DFT results

1. amorphous HfO2 with 6.7 OH per nm², carrying the product of O-H* + Ru(C6H6)(chd) → O-Ru(C6H6)(chd·H)*, reaction Ru(C6H6)(chd·H)* + H2 → RuH(C6H6)(chd·H)* + H* (with that H on an atom that held the fragment), 1.19 nm² cell, gas at 10 Pa: transition-state theory on optB88-vdW//r2SCAN+rVV10 (remark: not checked against measurements; a barrierless path may exist; a lower path may exist; one patch of a glass that a learned potential made; with estimated vibrations) base-10 logarithm of the unimolecular rate constant from the adsorbed state in s⁻¹ at 250 °C -6.6